Rh$_3$Si$_2$Y$_3$ in Pnma, #62 by DFT-r2SCAN => atomic volume 19.2 Å^3/atom
BiGa$_4$In$_2$ in P2/m, #10 by DFT-r2SCAN => indium electric field gradient (V$_{zz}$) 4.36 ×10²¹ V/m², η$_Q$(In) 0.88, abs(C$_Q$) for In 81.4 MHz, max. NQR freq. (In) 12.7 MHz, bismuth electric field gradient (V$_{zz}$) 22.7 ×10²¹ V/m², η$_Q$(Bi) 0.70
Cl$_6$CsInNb in C2/c, #15 by r2SCAN+rVV10 shifted to the HSE06 gap => n (E ∥ b, λ = 589 nm) 1.86, refractive index at 589 nm approximately along c* 1.87, real part of the refractive index at 589 nm with the electric field 10° off the a axis 2.06
Cs2TiF7 in C2/c by DFT-HSE06 => calculated lowest direct bandgap 2.01 eV
Lu2Ni3Si5 in Ibam by DFT-r2SCAN => ε′(633 nm) 4.0, imaginary permittivity ε″ at 633 nm 18
Ge$_3$Zr in Cmcm, #63 by DFT-r2SCAN => reflectance at 450 nm 60 %, reflectance at 550 nm 62 %, reflectance at 633 nm 60 %, reflectance at 650 nm 61 %
C18H26MgN8O10S2 in P-1 by r2SCAN+rVV10 => m*$_{DOS}$ (electrons) 4.8 m_e, effective density of states at the conduction band edge at 300 K 2.6e+20 per cm³, ΔE to next CB 0.15 eV, m$_h$* (DOS) 20 m_e, valence-band effective DOS at 300 K 2.2e+21 per cm³, energy separation between the two highest valence bands 0.00 eV
AgBa$_6$Si$_2$ in Immm, #71 by DFT-r2SCAN => ħω_p 1.08 eV, square root of the mean-square Fermi velocity 2.56 ×10⁵ m/s, ρλ 119 ×10⁻¹⁶ Ω m², lowest plasma frequency ω$_p$ 1.02 eV, maximum Drude plasma frequency 1.19 eV, product of bulk resistivity and mean free path (ρ$_{0λ}$) along the optimal axis 94.1 ×10⁻¹⁶ Ω m²
Br$_2$Cl$_2$ORbTa in C2, #5 by r2SCAN+rVV10 shifted to the HSE06 gap => direct absorption edge (α = 1 μm⁻¹) 3.57 eV, calculated optical absorption onset relative to E$_g$ 0.18 eV, direct absorption edge (α = 10 μm⁻¹) 3.76 eV, α$_{dir}$(589 nm) 0.00 per μm, ideal PCE at 0.5 μm absorber thickness (direct transitions only) 1.1 %
GaLuNi in Pnma, #62 by DFT-r2SCAN => unscreened Drude plasma energy 3.86 eV, smallest principal Drude plasma energy ħω_p 3.00 eV, lowest plasmon excitation energy 14.60 eV, quasi-static Q$_{LSPR}$ (−ε$_1$/ε$_2$) at 633 nm 0.21, solar absorptance of an opaque sample 39 %, visible light transmittance of a 10 nm film 28 %
Ti2Mo2C3 in C2/m by DFT-r2SCAN => σ$_{abs}$/V for a small spherical nanoparticle in water at λ = 400–700 nm 14 μm²/μm³, σ$_{abs}$/V for a small spherical nanoparticle in water at λ = 700–1350 nm 4.9 μm²/μm³
AuBe5-type Pt$_5$U by DFT-r2SCAN => largest sphere-integrated spin magnetic moment 1.71 μ_B
Ir3PdGa4 in P4/mmm by DFT-r2SCAN => N(E$_F$) including spin-orbit coupling 0.37 per eV per atom
CrCoAs2 in Pmn21 by DFT-r2SCAN => magnetization 0.65 T, DOS spin polarization at E$_F$ 42 %
La2Pt5Ga4 in Fmmm by DFT-r2SCAN => hyperbolic window width 0.00 eV, average interband ε₂ between 800 and 2500 nm 40
PtRh$_2$Sc$_5$ in I4/mcm, #140 by DFT-r2SCAN => hyperbolic window width 0.00 eV, average interband ε₂ between 800 and 2500 nm 41
AgCaO$_4$V in Pnma, #62 by r2SCAN shifted to the HSE06 gap => refractive index in the long-wavelength limit 2.04, ε$_∞$ 4.15, refractive index n (λ = 589 nm) 2.10, birefringence in the long-wavelength limit 0.133, 589 nm birefringence 0.159, Abbe number (ν$_d$) 23
LaTe2O5Br in I4/mmm by r2SCAN+rVV10 => Te 5p PDOS per atom integrated over occupied states 1.9, occupied Te 5p band center relative to the valence band maximum -4.76 eV, Br 4p PDOS per atom integrated over occupied states 5.6, occupied Br 4p band center relative to the valence band maximum -1.02 eV, O 2p PDOS per atom integrated over occupied states 4.9, occupied O 2p band center relative to the valence band maximum -3.17 eV
BiPd$_4$Pt in C2/m, #12 by DFT-r2SCAN (remark: metallic, and in good metals electrons carry most of the heat) => B/G 4.77, speed of sound (longitudinal) 3.90 km/s, shear-wave speed c$_s$ 1.58 km/s, average sound speed v$_{avg}$ 1.79 km/s, Θ$_D$ 209 K, minimum lattice thermal conductivity κ$_{min}$ 0.61 W m-1 K-1
Sc4Pt3Ga in R-3m by DFT-r2SCAN => average net Bader charge per Sc atom 1.63 e, average net Bader charge per Pt atom -1.91 e, average net Bader charge per Ga atom -0.80 e
Cs2KTiBr6 in #71 by r2SCAN+U+rVV10 => atomic volume 35.8 Å^3/atom
BaLiTe$_3$Tm in Cmcm, #63 by r2SCAN+rVV10 => hole effective mass along c 0.27 m_e, hole effective mass along the a axis 0.80 m_e, hole eff. mass (b direction) 1.1 m_e
B2 ZrPd in Pm-3m by DFT-r2SCAN => atomic volume 18.6 Å^3/atom
LiO$_2$Rh in Fd-3m, #227 by r2SCAN shifted to the HSE06 gap => refractive index in the long-wavelength limit 2.36, ε$_∞$ 5.58, refractive index n (λ = 589 nm) 2.47, Abbe number (ν$_d$) 15, direct absorption edge (α = 1 μm⁻¹) 3.53 eV, calculated optical absorption onset relative to E$_g$ 0.16 eV